First-principles data

compound & symmetry & case & theory & result \\
\hline
Co$_{3}$F$_{8}$ & Cmmm, no. 65 & transition: Curie & PBE+U linear response, mean field & mean-field Curie temperature by linear response 252 K \\
GeMnNi & P4/nmm, no. 129 & transition: Curie & PBE linear response, mean field & mean-field Curie temperature by linear response 956 K \\
Ga$_{3}$LaMn & I$\bar{4}$m2, no. 119 & transition: Curie & r²SCAN linear response & mean-field Curie temperature by linear response 836 K; Curie-Weiss temperature by linear response 836 K; magnon bandwidth by linear response 140 meV; spin-wave stiffness by linear response 635 meV Å² \\
Co$_{2}$Ni$_{3}$Se$_{7}$Zn$_{2}$ & C2, no. 5 & transition: Curie & r²SCAN linear response, mean field & mean-field Curie temperature by linear response 420 K \\